When Sr$_3$ZnO$_4$ (Amm2, no. 38) is calculated with GW (G₀W₀@r2SCAN), the onset of strong absorption (10 per μm) is 4.435 eV, the reflectance at 589 nm is 8.383 %, the refractive index at 589 nm is 1.815, the extinction coefficient at 589 nm is 0.000, the refractive index at 193 nm is 2.104 and the extinction coefficient at 193 nm is 0.328.

As measured, unstrained Lu2O3 (Ia-3) has a refractive index of 1.9. When lutetium(III) oxide (Lu$_2$O$_3$) (Cmcm, no. 63) ((010) in-plane biaxial strain of -1%) is calculated with r2SCAN, the onset of strong absorption (10 per μm) is 4.378 eV, the reflectance at 589 nm is 13.49 %, the refractive index at 589 nm is 2.161, the extinction coefficient at 589 nm is 0.000, the refractive index at 193 nm is 2.574 and the extinction coefficient at 193 nm is 0.434.

We ran DD-RSH-CAM on Fr2NiH4 (I4/mmm) (at 4.5 GPa) and found that its onset of strong absorption (10 per μm) is 4.652 eV, its reflectance at 589 nm is 8.198 %, its refractive index at 589 nm is 1.802, its extinction coefficient at 589 nm is 0.000, its refractive index at 193 nm is 1.928 and its extinction coefficient at 193 nm is 0.344.

When SrSbAsO$_6$ (P312, no. 149) (shear strain of +4.5% between the [1$\bar{1}$00] and [0001] directions) is calculated with DD-RSH-CAM, the onset of strong absorption (10 per μm) is 7.563 eV, the reflectance at 589 nm is 6.651 %, the refractive index at 589 nm is 1.695, the extinction coefficient at 589 nm is 0.000, the refractive index at 193 nm is 1.883 and the extinction coefficient at 193 nm is 0.000.

When magnesium telluride (MgTe) (P4$_2$/mnm, no. 136) (-0.5% strain applied along the [100] axis) is calculated with TASK, the onset of strong absorption (10 per μm) is 5.329 eV, the reflectance at 589 nm is 11.41 %, the refractive index at 589 nm is 2.020, the extinction coefficient at 589 nm is 0.000, the refractive index at 193 nm is 2.867 and the extinction coefficient at 193 nm is 1.864.

As measured, TiO2 (phase not stated) has a refractive index of 2.7 (at 632 nm, 298 K). When TiO2 (P63/mmc) is calculated with HSE06, the onset of strong absorption (10 per μm) is 5.112 eV, the reflectance at 589 nm is 6.714 %, the refractive index at 589 nm is 1.700, the extinction coefficient at 589 nm is 0.000, the refractive index at 193 nm is 1.707 and the extinction coefficient at 193 nm is 0.997.

When ScInS$_3$ (Cmc2$_1$, no. 36) is calculated with TASK, the onset of strong absorption (10 per μm) is 3.423 eV, the reflectance at 589 nm is 18.66 %, the refractive index at 589 nm is 2.521, the extinction coefficient at 589 nm is 0.000, the refractive index at 193 nm is 1.771 and the extinction coefficient at 193 nm is 1.355.

When BaCu$_2$Se$_2$ (Pnma, no. 62) ((001) in-plane biaxial strain of +1.5%) is calculated with M06-HF, the onset of strong absorption (10 per μm) is 7.326 eV, the reflectance at 589 nm is 13.13 %, the refractive index at 589 nm is 2.137, the extinction coefficient at 589 nm is 0.000, the refractive index at 193 nm is 2.553 and the extinction coefficient at 193 nm is 0.000.

We ran PBEsol on CuHg$_2$AlTe$_4$ (Pmn2$_1$, no. 31) (-2% strain applied along the [100] axis) and found that its onset of strong absorption (10 per μm) is 1.686 eV, its reflectance at 589 nm is 40.82 %, its refractive index at 589 nm is 4.012, its extinction coefficient at 589 nm is 1.414, its refractive index at 193 nm is 1.330 and its extinction coefficient at 193 nm is 2.112.

Experimentally, S (Fddd) at ambient pressure has a refractive index of 2.038 (native sulphur). We ran HSE12 on S (P-1) (at 1 GPa) and found that its onset of strong absorption (10 per μm) is 3.795 eV, its reflectance at 589 nm is 18.17 %, its refractive index at 589 nm is 2.486, its extinction coefficient at 589 nm is 0.000, its refractive index at 193 nm is 1.970 and its extinction coefficient at 193 nm is 1.428.

When CsSbN2 (Fd-3m) is calculated with PBEsol, the onset of strong absorption (10 per μm) is 1.993 eV, the reflectance at 589 nm is 23.98 %, the refractive index at 193 nm is 2.275, the extinction coefficient at 193 nm is 1.050 and the lowest optical phonon at the zone centre (negative if imaginary) is -239.7 cm⁻¹.

We ran PBEsol on SbAlO$_3$ (Cm, no. 8) and found that its onset of strong absorption (10 per μm) is 3.483 eV, its reflectance at 589 nm is 18.42 %, its refractive index at 589 nm is 2.504, its extinction coefficient at 589 nm is 0.000, its refractive index at 193 nm is 2.139 and its extinction coefficient at 193 nm is 1.668.

When CsFeO$_6$I (P312, no. 149) (under 5 GPa pressure) is calculated with mBJ, the onset of strong absorption (10 per μm) is 2.898 eV, the reflectance at 589 nm is 13.01 %, the refractive index at 589 nm is 2.128, the extinction coefficient at 589 nm is 0.035, the refractive index at 193 nm is 1.557 and the extinction coefficient at 193 nm is 0.836.

When HgMg$_4$S$_5$ (I$\bar{4}$, no. 82) is calculated with PBE0, the onset of strong absorption (10 per μm) is 4.622 eV, the reflectance at 589 nm is 12.46 %, the refractive index at 589 nm is 2.091, the extinction coefficient at 589 nm is 0.000, the refractive index at 193 nm is 2.368 and the extinction coefficient at 193 nm is 0.207.

When Ga$_4$TiO$_8$ (C2/m, no. 12) is calculated with r2SCAN, the onset of strong absorption (10 per μm) is 4.025 eV, the reflectance at 589 nm is 12.53 %, the refractive index at 589 nm is 2.095, the extinction coefficient at 589 nm is 0.000, the refractive index at 193 nm is 2.012 and the extinction coefficient at 193 nm is 0.620.

We ran r2SCAN on HfZrTiS3Se3 (Cm) and found that its onset of strong absorption (10 per μm) is 1.385 eV, its reflectance at 589 nm is 44.40 %, its refractive index at 589 nm is 3.551, its extinction coefficient at 589 nm is 2.199, its refractive index at 193 nm is 1.822 and its extinction coefficient at 193 nm is 1.781.

We ran HSE06 on Zn$_2$AlBiO$_6$ (R3, no. 146) and found that its onset of strong absorption (10 per μm) is 3.095 eV, its reflectance at 589 nm is 17.31 %, its refractive index at 589 nm is 2.425, its extinction coefficient at 589 nm is 0.005, its refractive index at 193 nm is 2.101 and its extinction coefficient at 193 nm is 0.356.

When In$_5$Sb$_3$S$_3$ (Pmm2, no. 25) is calculated with HSE06, the onset of strong absorption (10 per μm) is 2.034 eV, the reflectance at 589 nm is 30.88 %, the refractive index at 589 nm is 3.412, the extinction coefficient at 589 nm is 0.529, the refractive index at 193 nm is 1.224 and the extinction coefficient at 193 nm is 2.042.

When Mg$_4$ZnHgAs$_4$ (P3m1, no. 156) (-4.5% strain applied along the [0001] axis) is calculated with LDA, the onset of strong absorption (10 per μm) is 1.326 eV, the reflectance at 589 nm is 44.23 %, the refractive index at 589 nm is 4.566, the extinction coefficient at 589 nm is 1.329, the refractive index at 193 nm is 0.915 and the extinction coefficient at 193 nm is 2.473.

We ran TPSSh on Mg2SiSe4 (P-3m1) and found that its onset of strong absorption (10 per μm) is 3.990 eV, its reflectance at 589 nm is 18.89 %, its refractive index at 589 nm is 2.538, its extinction coefficient at 589 nm is 0.002, its refractive index at 193 nm is 2.661 and its extinction coefficient at 193 nm is 1.428.

When In$_2$HfBr$_5$I (I4mm, no. 107) is calculated with HSE06, the onset of strong absorption (10 per μm) is 3.665 eV, the reflectance at 589 nm is 15.78 %, the refractive index at 589 nm is 2.318, the extinction coefficient at 589 nm is 0.000, the refractive index at 193 nm is 1.915 and the extinction coefficient at 193 nm is 1.397.

We ran PBEsol on LaBi$_2$O$_4$Cl (P4/mmm, no. 123) ((001) in-plane biaxial strain of -0.5%) and found that its onset of strong absorption (10 per μm) is 3.466 eV, its reflectance at 589 nm is 20.68 %, its refractive index at 589 nm is 2.665, its extinction coefficient at 589 nm is 0.081, its refractive index at 193 nm is 1.827 and its extinction coefficient at 193 nm is 2.026.

We ran r2SCAN on AgRbK$_2$Cl$_4$ (P2/m, no. 10) and found that its onset of strong absorption (10 per μm) is 5.499 eV, its reflectance at 589 nm is 6.572 %, its refractive index at 589 nm is 1.690, its extinction coefficient at 589 nm is 0.000, its refractive index at 193 nm is 2.014 and its extinction coefficient at 193 nm is 0.432.

We ran r2SCAN on InGa$_4$AlSb$_6$ (Pmm2, no. 25) and found that its onset of strong absorption (10 per μm) is 1.619 eV, its reflectance at 589 nm is 42.79 %, its refractive index at 589 nm is 4.390, its extinction coefficient at 589 nm is 1.282, its refractive index at 193 nm is 0.796 and its extinction coefficient at 193 nm is 2.314.

We ran HSE06 on cadmium hexafluorozirconate (CdZrF$_6$) (Cmme, no. 67) (at the lattice parameters of PbZrF$_6$) and found that its onset of strong absorption (10 per μm) is 6.987 eV, its reflectance at 589 nm is 4.539 %, its refractive index at 589 nm is 1.542, its extinction coefficient at 589 nm is 0.000, its refractive index at 193 nm is 1.798 and its extinction coefficient at 193 nm is 0.017.

We ran SCAN0 on AgAlGeS$_4$ (I$\bar{4}$, no. 82) (+1% strain applied along the [001] axis) and found that its onset of strong absorption (10 per μm) is 4.401 eV, its reflectance at 589 nm is 16.76 %, its refractive index at 589 nm is 2.386, its extinction coefficient at 589 nm is 0.000, its refractive index at 193 nm is 2.935 and its extinction coefficient at 193 nm is 1.213.

We ran r2SCAN on InGaB$_2$As$_4$ (Cm, no. 8) and found that its onset of strong absorption (10 per μm) is 2.265 eV, its reflectance at 589 nm is 36.51 %, its refractive index at 589 nm is 4.027, its extinction coefficient at 589 nm is 0.314, its refractive index at 193 nm is 1.538 and its extinction coefficient at 193 nm is 2.871.

We ran mTASK on Si3GeC6 (Cm) and found that its onset of strong absorption (10 per μm) is 4.201 eV, its reflectance at 589 nm is 21.18 %, its refractive index at 589 nm is 2.705, its extinction coefficient at 589 nm is 0.029, its refractive index at 193 nm is 3.420 and its extinction coefficient at 193 nm is 0.953.

We ran HSE06 on MgLa$_2$ZrO$_6$ (R$\bar{3}$, no. 148) ((0001) in-plane biaxial strain of +0.5%) and found that its onset of strong absorption (10 per μm) is 6.607 eV, its reflectance at 589 nm is 11.44 %, its refractive index at 589 nm is 2.022, its extinction coefficient at 589 nm is 0.000, its refractive index at 193 nm is 2.745 and its extinction coefficient at 193 nm is 0.059.

We ran N12 on Mg2PN3 (Cmc21) and found that its onset of strong absorption (10 per μm) is 5.225 eV, its reflectance at 589 nm is 12.69 %, its refractive index at 589 nm is 2.107, its extinction coefficient at 589 nm is 0.000, its refractive index at 193 nm is 2.731 and its extinction coefficient at 193 nm is 0.903.

We ran HSE06 on Ti$_3$Ni$_3$GeSi$_2$ (Imm2, no. 44) and found that its onset of strong absorption (10 per μm) is 1.796 eV, its reflectance at 589 nm is 55.98 %, its refractive index at 589 nm is 5.770, its extinction coefficient at 589 nm is 2.570, its refractive index at 193 nm is 1.795 and its extinction coefficient at 193 nm is 2.284.

When beta-RbCuC$_2$ is calculated with HSE06, the onset of strong absorption (10 per μm) is 3.454 eV, the reflectance at 589 nm is 8.590 %, the refractive index at 589 nm is 1.829, the extinction coefficient at 589 nm is 0.000, the refractive index at 193 nm is 1.342 and the extinction coefficient at 193 nm is 0.407.